| formula | space group | functional | result |
|---|---|---|---|
| HfIr | No. 63 | r2SCAN meta-GGA | volume 17.8 Å³/atom |
| LaSF | P4/nmm | r2SCAN meta-GGA | shear modulus 47 GPa; Young's modulus 122 GPa |